Relaxed structures from a DFT study of Zr on Co's site at the basal ⟨a⟩ edge dislocation in Co (P63/mmc)

They can include metastable forms and reference structures, such as a clean host or a free molecule. Learned potentials proposed many of the starting structures, and made any amorphous part.

The defect in the dipole's cell (Co743Zr, net moment 1230.3 μB), relaxed in RPBE with the first 506 atoms held:
744
Lattice="39.1538 0 0 0.0682 24.4975 2.1788 0 0 8.7151" pbc="T T T"
Co 9.427 5.296 0.511
Co 12.111 5.293 0.528
Co 4.012 5.225 0.642
Co 6.728 5.303 0.561
Co 14.832 5.261 0.603
Co 38.115 0.956 0.746
Co 1.569 1.085 0.725
Co 17.309 1.12 0.718
Co 4.181 1.202 0.7
Co 14.694 1.227 0.691
Co 6.795 1.272 0.68
Co 9.428 1.291 0.673
Co 12.07 1.279 0.676
Co 25.227 4.828 0.71
Co 27.77 4.785 0.712
Co 30.311 4.782 0.713
Co 32.853 4.818 0.712
Co 22.678 4.904 0.705
Co 35.397 4.888 0.71
Co 20.113 5.01 0.694
Co 37.952 4.985 0.704
Co 1.378 5.101 0.686
Co 17.511 5.135 0.667
Co 35.516 0.841 0.763
Co 5.88 9.446 0.857
Co 10.704 9.447 0.927
Co 8.297 9.457 0.914
Co 13.114 9.45 0.887
Co 8.098 3.301 1.234
Co 10.758 3.294 1.22
Co 2.815 3.167 1.345
Co 16.056 3.208 1.316
Co 5.452 3.277 1.287
Co 13.414 3.287 1.257
Co 34.178 2.823 1.438
Co 36.756 2.914 1.421
Co 0.197 3.033 1.391
Co 18.688 3.068 1.37
Co 26.546 6.84 1.409
Co 29.05 6.818 1.407
Co 31.555 6.834 1.409
Co 24.046 6.899 1.417
Co 34.058 6.886 1.416
Co 21.556 6.989 1.432
Co 36.555 6.968 1.428
Co 39.034 7.077 1.449
Co 33.972 10.98 1.388
Co 36.426 11.074 1.426
Co 36.335 15.195 1.408
Co 19.091 7.109 1.463
Co 2.326 7.209 1.496
Co 16.668 7.256 1.538
Co 19.27 11.233 1.478
Co 38.873 11.199 1.466
Co 2.159 11.333 1.507
Co 16.831 11.371 1.524
Co 38.774 15.333 1.453
Co 2.073 15.455 1.482
Co 4.541 15.55 1.504
Co 16.923 15.485 1.489
Co 7.018 15.61 1.521
Co 9.498 15.634 1.53
Co 11.977 15.621 1.527
Co 14.454 15.571 1.511
Co 4.726 7.351 1.606
Co 4.603 11.448 1.552
Co 7.053 11.51 1.598
Co 9.497 11.519 1.625
Co 11.937 11.513 1.614
Co 14.385 11.471 1.573
Co 7.105 7.394 1.748
Co 14.284 7.38 1.679
Co 9.499 7.357 1.81
Co 11.901 7.366 1.789
Co 8.084 5.301 2.708
Co 10.768 5.293 2.689
Co 13.466 5.29 2.739
Co 2.685 5.163 2.847
Co 16.184 5.202 2.819
Co 5.364 5.279 2.782
Co 24.104 8.946 2.848
Co 26.58 8.887 2.831
Co 29.059 8.865 2.824
Co 31.539 8.88 2.83
Co 34.017 8.931 2.846
Co 36.408 13.135 2.837
Co 36.248 17.255 2.838
Co 36.815 0.895 2.934
Co 0.264 1.021 2.915
Co 2.875 1.147 2.892
Co 5.487 1.244 2.867
Co 16.001 1.18 2.883
Co 8.109 1.286 2.854
Co 10.75 1.288 2.852
Co 13.384 1.26 2.861
Co 26.499 4.802 2.89
Co 29.041 4.779 2.891
Co 31.582 4.795 2.891
Co 34.124 4.849 2.89
Co 23.953 4.862 2.887
Co 36.673 4.933 2.886
Co 0.084 5.042 2.875
Co 21.398 4.954 2.88
Co 18.818 5.07 2.862
Co 21.639 9.041 2.872
Co 36.488 9.019 2.867
Co 38.945 9.135 2.894
Co 19.189 9.169 2.905
Co 2.234 9.27 2.934
Co 38.848 13.268 2.879
Co 2.138 13.397 2.919
Co 16.854 13.429 2.932
Co 38.682 17.392 2.898
Co 2 17.507 2.923
Co 4.494 17.596 2.936
Co 14.507 17.618 2.94
Co 6.996 17.656 2.944
Co 9.501 17.681 2.947
Co 12.005 17.668 2.946
Co 1.774 21.559 2.94
Co 4.356 21.657 2.92
Co 6.929 21.723 2.91
Co 12.077 21.736 2.91
Co 14.652 21.68 2.919
Co 9.502 21.751 2.907
Co 16.754 9.315 2.956
Co 4.665 9.403 2.997
Co 14.325 9.43 3.032
Co 4.591 13.5 2.958
Co 14.402 13.522 2.971
Co 7.047 13.562 2.987
Co 9.499 13.581 2.998
Co 11.949 13.57 2.994
Co 38.328 21.434 2.974
Co 9.501 9.449 3.107
Co 7.091 9.462 3.068
Co 11.908 9.45 3.091
Co 6.774 3.299 3.437
Co 9.428 3.297 3.399
Co 12.088 3.293 3.412
Co 1.503 3.099 3.549
Co 17.375 3.14 3.523
Co 4.133 3.23 3.496
Co 14.736 3.26 3.465
Co 32.892 2.789 3.622
Co 35.466 2.864 3.609
Co 19.995 3.001 3.57
Co 38.051 2.971 3.586
Co 27.798 6.824 3.586
Co 30.302 6.821 3.586
Co 22.799 6.94 3.602
Co 25.295 6.865 3.591
Co 32.807 6.855 3.591
Co 35.308 6.923 3.6
Co 20.319 7.046 3.622
Co 37.798 7.02 3.615
Co 1.109 7.141 3.646
Co 32.744 10.949 3.552
Co 35.2 11.022 3.585
Co 37.65 11.134 3.625
Co 37.553 15.265 3.612
Co 0.845 15.397 3.647
Co 3.142 19.59 3.646
Co 15.861 19.616 3.647
Co 5.689 19.667 3.643
Co 8.231 19.712 3.642
Co 10.772 19.718 3.642
Co 13.314 19.685 3.644
Co 36.955 23.383 3.635
Co 0.411 23.512 3.613
Co 3.012 23.633 3.595
Co 5.606 23.722 3.579
Co 13.402 23.739 3.573
Co 15.998 23.662 3.589
Co 8.2 23.768 3.565
Co 10.802 23.773 3.561
Co 17.873 7.18 3.671
Co 3.531 7.281 3.721
Co 0.939 11.266 3.665
Co 18.051 11.304 3.68
Co 3.38 11.396 3.708
Co 15.61 11.429 3.727
Co 3.305 15.506 3.672
Co 15.69 15.533 3.68
Co 5.779 15.585 3.692
Co 8.258 15.627 3.706
Co 10.738 15.632 3.709
Co 13.216 15.601 3.699
Co 37.147 19.369 3.677
Co 0.583 19.487 3.654
Co 15.473 7.331 3.782
Co 5.828 11.487 3.755
Co 8.277 11.519 3.794
Co 10.717 11.517 3.803
Co 13.16 11.499 3.775
Co 5.916 7.396 3.861
Co 13.095 7.382 3.925
Co 8.299 7.373 3.97
Co 10.701 7.354 3.988
Co 6.728 5.302 4.919
Co 9.427 5.296 4.868
Co 12.111 5.294 4.886
Co 14.694 1.227 5.049
Co 6.795 1.272 5.037
Co 9.428 1.291 5.031
Co 12.07 1.279 5.034
Co 1.378 5.101 5.043
Co 17.511 5.135 5.024
Co 4.011 5.226 4.999
Co 14.831 5.261 4.96
Co 25.342 8.911 5.017
Co 27.82 8.871 5.004
Co 30.299 8.868 5.004
Co 32.779 8.901 5.016
Co 22.87 8.989 5.038
Co 35.254 8.971 5.035
Co 35.186 13.076 4.993
Co 37.628 13.2 5.037
Co 35.516 0.841 5.121
Co 38.115 0.956 5.104
Co 1.569 1.085 5.083
Co 17.309 1.12 5.075
Co 4.181 1.202 5.058
Co 25.227 4.828 5.067
Co 27.77 4.785 5.07
Co 30.311 4.782 5.07
Co 32.853 4.818 5.07
Co 22.678 4.904 5.063
Co 35.397 4.888 5.068
Co 20.113 5.01 5.052
Co 37.952 4.985 5.061
Co 20.412 9.102 5.065
Co 37.719 9.074 5.058
Co 1.014 9.201 5.09
Co 17.97 9.241 5.106
Co 3.45 9.34 5.14
Co 0.915 13.334 5.078
Co 18.077 13.368 5.088
Co 3.363 13.453 5.117
Co 15.628 13.481 5.131
Co 37.459 17.326 5.054
Co 0.76 17.452 5.092
Co 3.245 17.555 5.109
Co 5.744 17.63 5.119
Co 13.257 17.647 5.123
Co 15.755 17.58 5.113
Co 8.248 17.673 5.125
Co 10.753 17.679 5.126
Co 0.477 21.499 5.134
Co 3.067 21.612 5.108
Co 15.941 21.639 5.106
Co 5.642 21.695 5.093
Co 8.215 21.742 5.087
Co 10.789 21.749 5.087
Co 13.364 21.713 5.092
Co 5.88 9.446 5.214
Co 15.539 9.382 5.171
Co 13.114 9.45 5.245
Co 5.819 13.536 5.153
Co 8.274 13.576 5.174
Co 10.724 13.579 5.176
Co 13.175 13.552 5.164
Co 37.018 21.367 5.176
Co 10.704 9.447 5.285
Co 8.297 9.457 5.272
Co 5.452 3.278 5.645
Co 8.099 3.301 5.591
Co 10.759 3.294 5.577
Co 13.414 3.287 5.615
Co 0.197 3.033 5.748
Co 18.688 3.068 5.727
Co 2.815 3.167 5.703
Co 16.056 3.208 5.674
Co 33.972 10.98 5.746
Co 6.902 23.75 5.75
Co 9.5 23.775 5.739
Co 12.103 23.761 5.744
Co 34.178 2.823 5.795
Co 36.756 2.914 5.778
Co 26.546 6.84 5.767
Co 29.05 6.818 5.765
Co 31.555 6.834 5.767
Co 24.046 6.899 5.774
Co 34.058 6.886 5.774
Co 21.556 6.989 5.789
Co 36.555 6.968 5.786
Co 19.091 7.109 5.82
Co 39.034 7.077 5.806
Co 36.426 11.074 5.784
Co 19.27 11.233 5.835
Co 38.873 11.199 5.823
Co 36.335 15.195 5.766
Co 38.774 15.333 5.81
Co 2.073 15.455 5.839
Co 16.923 15.485 5.847
Co 38.447 19.429 5.842
Co 1.865 19.542 5.828
Co 4.416 19.633 5.823
Co 6.96 19.694 5.821
Co 9.501 19.72 5.82
Co 12.043 19.706 5.822
Co 14.587 19.655 5.824
Co 35.649 23.324 5.827
Co 38.261 23.447 5.803
Co 1.712 23.575 5.783
Co 17.298 23.608 5.777
Co 4.309 23.683 5.766
Co 14.7 23.706 5.76
Co 2.326 7.209 5.854
Co 16.668 7.256 5.895
Co 2.159 11.333 5.865
Co 4.603 11.448 5.91
Co 16.831 11.371 5.882
Co 14.385 11.471 5.93
Co 4.541 15.55 5.861
Co 7.018 15.61 5.879
Co 9.498 15.634 5.888
Co 11.977 15.621 5.884
Co 14.454 15.571 5.869
Co 4.726 7.352 5.964
Co 14.284 7.38 6.036
Co 7.053 11.51 5.956
Co 9.497 11.519 5.982
Co 11.937 11.513 5.972
Co 7.105 7.393 6.106
Co 11.901 7.366 6.147
Co 9.498 7.357 6.167
Co 10.768 5.293 7.047
Co 5.364 5.28 7.14
Co 8.084 5.301 7.065
Co 13.467 5.29 7.097
Co 2.875 1.147 7.249
Co 5.487 1.244 7.225
Co 16.001 1.18 7.24
Co 8.109 1.286 7.211
Co 10.75 1.288 7.21
Co 13.385 1.26 7.218
Co 26.499 4.802 7.247
Co 29.041 4.779 7.249
Co 31.582 4.795 7.249
Co 34.124 4.849 7.248
Co 23.953 4.862 7.244
Co 36.673 4.933 7.244
Co 0.084 5.042 7.233
Co 21.398 4.954 7.237
Co 18.818 5.07 7.22
Co 2.685 5.163 7.205
Co 16.184 5.202 7.176
Co 24.104 8.946 7.205
Co 26.58 8.887 7.188
Co 29.059 8.865 7.181
Co 31.539 8.88 7.188
Co 34.017 8.931 7.204
Co 21.639 9.041 7.229
Co 36.488 9.019 7.225
Co 36.408 13.135 7.194
Co 38.848 13.268 7.237
Co 36.248 17.255 7.195
Co 36.815 0.895 7.292
Co 0.264 1.021 7.273
Co 38.945 9.135 7.252
Co 19.189 9.169 7.262
Co 2.234 9.27 7.291
Co 16.754 9.314 7.314
Co 2.138 13.397 7.276
Co 16.854 13.429 7.289
Co 4.591 13.5 7.315
Co 14.402 13.522 7.328
Co 7.047 13.562 7.345
Co 38.682 17.392 7.256
Co 2 17.507 7.28
Co 4.494 17.596 7.293
Co 14.507 17.618 7.297
Co 6.996 17.656 7.302
Co 9.501 17.681 7.305
Co 12.005 17.668 7.304
Co 38.328 21.434 7.332
Co 1.774 21.558 7.298
Co 4.356 21.658 7.278
Co 6.929 21.723 7.268
Co 12.077 21.736 7.267
Co 14.652 21.68 7.276
Co 9.502 21.751 7.265
Co 4.665 9.403 7.354
Co 14.325 9.43 7.389
Co 7.091 9.461 7.426
Co 11.908 9.45 7.449
Co 9.499 13.581 7.356
Co 11.949 13.57 7.351
Co 9.501 9.449 7.464
Co 6.773 3.299 7.794
Co 9.428 3.296 7.756
Co 12.088 3.293 7.769
Co 14.736 3.26 7.823
Co 19.995 3.001 7.927
Co 38.051 2.971 7.944
Co 1.503 3.099 7.906
Co 17.375 3.14 7.881
Co 4.133 3.23 7.853
Co 27.798 6.824 7.944
Co 30.302 6.821 7.944
Co 25.295 6.865 7.948
Co 32.807 6.855 7.948
Co 32.744 10.949 7.909
Co 35.2 11.022 7.943
Co 5.605 23.722 7.937
Co 13.402 23.739 7.93
Co 15.998 23.662 7.947
Co 8.2 23.768 7.922
Co 10.802 23.773 7.919
Co 32.892 2.789 7.979
Co 35.466 2.864 7.967
Co 22.799 6.94 7.959
Co 35.308 6.923 7.958
Co 20.319 7.046 7.98
Co 37.798 7.02 7.973
Co 1.109 7.141 8.003
Co 17.873 7.18 8.028
Co 37.65 11.134 7.982
Co 0.939 11.266 8.022
Co 18.051 11.304 8.037
Co 37.553 15.265 7.969
Co 0.845 15.397 8.005
Co 3.305 15.506 8.03
Co 15.69 15.532 8.037
Co 5.779 15.585 8.049
Co 37.147 19.368 8.035
Co 0.583 19.487 8.012
Co 3.142 19.59 8.003
Co 15.861 19.616 8.005
Co 5.689 19.667 8
Co 8.231 19.712 7.999
Co 10.772 19.718 8
Co 13.314 19.685 8.001
Co 36.955 23.383 7.993
Co 0.411 23.512 7.971
Co 3.012 23.633 7.953
Co 3.531 7.281 8.078
Co 15.473 7.33 8.139
Co 3.38 11.396 8.066
Co 15.61 11.429 8.085
Co 5.828 11.487 8.112
Co 13.16 11.5 8.132
Co 8.258 15.627 8.063
Co 10.738 15.632 8.067
Co 13.216 15.601 8.056
Co 5.916 7.397 8.218
Co 8.276 11.519 8.152
Co 10.717 11.517 8.16
Co 8.298 7.372 8.327
Co 10.701 7.354 8.346
Co 13.095 7.382 8.282
Co 35.186 13.076 9.35
Co 25.342 8.911 9.374
Co 27.82 8.871 9.362
Co 30.299 8.868 9.361
Co 32.779 8.901 9.373
Co 22.87 8.989 9.395
Co 35.254 8.971 9.392
Co 20.412 9.102 9.423
Co 37.719 9.074 9.416
Co 1.014 9.201 9.448
Co 37.628 13.2 9.395
Co 0.915 13.334 9.435
Co 18.077 13.368 9.446
Co 37.459 17.326 9.411
Co 0.76 17.452 9.449
Co 5.642 21.695 9.45
Co 8.215 21.742 9.444
Co 10.789 21.749 9.444
Co 13.364 21.713 9.449
Co 17.97 9.241 9.464
Co 3.45 9.34 9.498
Co 15.539 9.382 9.529
Co 3.363 13.453 9.475
Co 5.819 13.536 9.511
Co 15.628 13.481 9.489
Co 8.274 13.576 9.531
Co 10.724 13.579 9.534
Co 13.175 13.551 9.521
Co 3.245 17.555 9.466
Co 5.744 17.63 9.477
Co 13.257 17.647 9.48
Co 15.755 17.58 9.471
Co 8.248 17.673 9.482
Co 10.753 17.679 9.484
Co 37.018 21.367 9.533
Co 0.477 21.499 9.492
Co 3.066 21.612 9.465
Co 15.941 21.639 9.463
Co 1.712 23.575 10.14
Co 17.298 23.608 10.134
Co 4.309 23.683 10.124
Co 6.902 23.75 10.108
Co 14.7 23.706 10.117
Co 9.5 23.776 10.097
Co 12.103 23.761 10.102
Co 38.447 19.429 10.2
Co 1.865 19.542 10.185
Co 4.416 19.632 10.18
Co 6.96 19.694 10.178
Co 9.501 19.72 10.178
Co 12.043 19.706 10.179
Co 14.587 19.655 10.181
Co 35.649 23.324 10.184
Co 38.261 23.447 10.16
Co 19.918 0.995 0.738
Co 27.726 0.722 0.788
Co 30.338 0.74 0.787
Co 25.125 0.767 0.772
Co 32.929 0.769 0.777
Co 22.52 0.877 0.754
Co 33.907 15.073 1.348
Co 29.03 2.748 1.445
Co 23.882 2.838 1.429
Co 26.457 2.769 1.442
Co 31.607 2.771 1.446
Co 21.293 2.944 1.408
Co 26.615 10.927 1.364
Co 29.067 10.909 1.359
Co 31.518 10.927 1.365
Co 24.159 10.989 1.395
Co 21.709 11.099 1.437
Co 24.25 15.096 1.354
Co 21.817 15.225 1.422
Co 19.378 15.365 1.46
Co 26.705 16.956 2.565
Co 31.471 17.097 2.603
Co 29.066 17.175 2.572
Co 29.076 12.964 2.733
Co 33.85 17.124 2.726
Co 24.331 17.156 2.743
Co 24.173 13.037 2.797
Co 26.631 12.962 2.756
Co 31.515 12.979 2.753
Co 33.964 13.029 2.793
Co 21.735 13.165 2.845
Co 23.827 0.825 2.948
Co 34.222 0.798 2.949
Co 21.226 0.926 2.928
Co 18.614 1.058 2.907
Co 19.298 13.302 2.888
Co 21.919 17.287 2.852
Co 19.475 17.423 2.901
Co 17 17.532 2.925
Co 17.226 21.59 2.932
Co 26.424 0.738 2.959
Co 29.031 0.736 2.975
Co 31.63 0.743 2.964
Co 24.98 21.319 3.018
Co 35.711 21.304 3.017
Co 22.408 21.35 2.996
Co 19.81 21.474 2.955
Co 30.46 21.213 3.108
Co 33.085 21.213 3.068
Co 27.864 21.286 3.087
Co 30.278 15.039 3.444
Co 27.842 10.914 3.54
Co 30.292 10.914 3.539
Co 25.457 15.008 3.488
Co 27.88 15.008 3.452
Co 32.694 15.038 3.493
Co 25.172 2.8 3.617
Co 27.742 2.755 3.625
Co 30.321 2.757 3.625
Co 22.589 2.889 3.598
Co 22.932 11.038 3.594
Co 25.386 10.953 3.557
Co 20.489 11.166 3.636
Co 35.12 15.129 3.559
Co 23.037 15.16 3.569
Co 20.601 15.298 3.621
Co 21.195 23.426 3.624
Co 18.594 23.55 3.605
Co 18.153 15.427 3.654
Co 34.518 19.247 3.727
Co 23.521 19.271 3.691
Co 20.965 19.402 3.663
Co 18.402 19.518 3.65
Co 26.447 23.195 3.668
Co 29.126 23.238 3.689
Co 31.746 23.232 3.677
Co 23.796 23.324 3.659
Co 34.351 23.28 3.66
Zr 26.378 19.221 3.767
Co 31.824 19.189 3.805
Co 29.241 19.207 3.854
Co 27.903 17.072 4.768
Co 30.29 17.12 4.754
Co 32.67 17.089 4.838
Co 27.852 12.958 4.922
Co 30.294 12.97 4.916
Co 25.473 16.974 4.876
Co 25.404 12.989 4.958
Co 32.739 12.996 4.951
Co 22.952 13.09 4.997
Co 20.516 13.234 5.046
Co 23.12 17.227 4.986
Co 35.047 17.185 4.969
Co 30.333 0.729 5.146
Co 25.13 0.772 5.136
Co 32.928 0.765 5.134
Co 22.525 0.866 5.112
Co 19.919 0.991 5.095
Co 20.698 17.357 5.06
Co 18.24 17.481 5.094
Co 18.52 21.533 5.12
Co 27.723 0.727 5.152
Co 23.802 21.232 5.207
Co 34.395 21.246 5.22
Co 21.126 21.405 5.153
Co 29.074 21.189 5.3
Co 31.757 21.197 5.271
Co 26.432 21.268 5.366
Co 29.083 15.027 5.62
Co 31.487 15.028 5.646
Co 26.615 10.928 5.725
Co 29.068 10.909 5.718
Co 31.518 10.927 5.723
Co 26.675 15.008 5.653
Co 24.232 15.054 5.72
Co 33.908 15.071 5.706
Co 29.031 2.747 5.803
Co 23.881 2.838 5.786
Co 26.457 2.774 5.801
Co 31.606 2.768 5.802
Co 21.295 2.941 5.763
Co 24.157 10.99 5.754
Co 21.709 11.098 5.794
Co 21.816 15.23 5.776
Co 19.377 15.366 5.818
Co 19.687 19.461 5.833
Co 17.13 19.569 5.827
Co 33.045 23.243 5.848
Co 22.513 23.345 5.81
Co 25.117 23.261 5.843
Co 19.898 23.484 5.791
Co 33.163 19.203 5.947
Co 22.275 19.338 5.858
Co 35.841 19.306 5.876
Co 27.791 23.226 5.855
Co 30.425 23.208 5.856
Co 24.944 19.165 6.028
Co 30.48 19.19 6.021
Co 27.856 19.183 6.106
Co 26.682 17.136 6.936
Co 29.093 17.117 6.917
Co 31.483 17.102 6.964
Co 26.628 12.97 7.118
Co 29.072 12.967 7.094
Co 31.514 12.978 7.111
Co 24.294 17.092 7.11
Co 33.857 17.121 7.085
Co 24.178 13.035 7.162
Co 33.964 13.029 7.151
Co 21.735 13.161 7.2
Co 19.298 13.301 7.246
Co 21.908 17.288 7.212
Co 26.426 0.747 7.319
Co 29.032 0.725 7.33
Co 31.634 0.745 7.318
Co 23.823 0.818 7.301
Co 34.224 0.8 7.306
Co 21.22 0.93 7.281
Co 18.612 1.059 7.264
Co 19.471 17.423 7.259
Co 16.999 17.533 7.283
Co 22.431 21.338 7.346
Co 19.813 21.473 7.31
Co 17.226 21.59 7.289
Co 33.084 21.212 7.423
Co 35.711 21.304 7.374
Co 25.084 21.199 7.467
Co 27.77 21.2 7.524
Co 30.441 21.205 7.461
Co 27.875 15.031 7.796
Co 30.281 15.033 7.809
Co 27.842 10.913 7.896
Co 30.292 10.916 7.898
Co 25.387 10.952 7.914
Co 25.462 15.044 7.85
Co 32.695 15.038 7.851
Co 23.024 15.14 7.935
Co 35.122 15.128 7.918
Co 25.17 2.799 7.974
Co 27.744 2.754 7.981
Co 30.32 2.756 7.981
Co 22.589 2.888 7.955
Co 22.932 11.041 7.953
Co 20.488 11.165 7.994
Co 20.597 15.297 7.979
Co 18.152 15.427 8.012
Co 20.967 19.403 8.019
Co 18.403 19.518 8.007
Co 26.448 23.208 8.022
Co 29.107 23.216 8.031
Co 31.74 23.224 8.032
Co 23.816 23.301 7.999
Co 34.349 23.279 8.017
Co 21.202 23.419 7.978
Co 18.595 23.549 7.962
Co 34.514 19.248 8.084
Co 23.561 19.258 8.05
Co 26.404 19.206 8.171
Co 29.17 19.194 8.193
Co 31.819 19.194 8.164
Co 27.881 17.117 9.082
Co 30.28 17.122 9.115
Co 25.509 17.115 9.192
Co 32.666 17.094 9.194
Co 25.397 12.993 9.313
Co 27.859 12.964 9.276
Co 30.293 12.974 9.278
Co 32.739 12.996 9.308
Co 23.118 17.209 9.347
Co 35.045 17.185 9.328
Co 22.954 13.096 9.362
Co 20.517 13.232 9.403
Co 20.7 17.36 9.419
Co 18.239 17.481 9.452
Co 21.109 21.413 9.505
Co 18.517 21.534 9.476
Co 29.141 21.21 9.65
Co 31.771 21.207 9.623
Co 34.398 21.248 9.576
Co 23.712 21.289 9.551
Co 26.424 21.156 9.719
Co 26.669 14.984 9.976
Co 29.076 15.05 9.982
Co 31.486 15.029 10.002
Co 19.895 23.487 10.149
Co 24.842 19.22 10.179
Co 22.254 19.341 10.21
Co 35.842 19.306 10.233
Co 19.682 19.462 10.19
Co 17.129 19.569 10.184
Co 27.775 23.213 10.191
Co 30.427 23.22 10.216
Co 33.047 23.247 10.206
Co 25.13 23.26 10.173
Co 22.504 23.362 10.172
Co 27.895 19.194 10.283
Co 33.166 19.207 10.302
Co 30.494 19.204 10.365
